4H-SiC (P63mc), Cd(Si), 4H polytype, charge -1, spin 1/2, on the hexagonal site of Si, about C1 symmetry, nucleus: C with 3 Si at 1.81 to 1.84 Å and 1 Cd at 2.15 Å, 3.5 Å from the atom with the most spin by r2SCAN on HSE06 geometries → Voronoi atomic spin population ρ 0.156 electrons
a free-standing (001) film of 6 cation layers cut from monoclinic (P21/c) HfO2, 2×1 cell, bare, doped with 1 Mg for Hf and 1 O vacancy per 53 Å² cell, dopants in the outermost cation layer by one-shot HSE06 on r2SCAN+rVV10 orbitals and geometries (remark: the same calculation in r2SCAN+rVV10 missed its lab check) → E_seg relative to the middle of the film (negative means favorable) -1.967 eV per Mg
O vacancy near the Al2O3/As-terminated In0.5Ga0.5As(001) interface, 5.2 Å deep in a-Al2O3 from interface 1 (top As-terminated (001) surface of In0.5Ga0.5As) by hybrid DFT (HSE06) (remark: one site in one model; one charge is only metastable; the glass itself may hold the carrier; this method missed its lab check) → ε(+1/0) − E_VBM, In0.5Ga0.5As 0.82 eV
amorphous oxide of In and Ga in the atomic ratio 1:5, O atom (bonded to 1 In and 2 Ga at 1.83 to 2.30 Å), pristine structure from quench run 8 by LAK on r2SCAN geometries (remark: such values missed their lab check; a learned potential made the glass) → ¹⁷O quadrupole coupling constant (C_Q) 6.06 MHz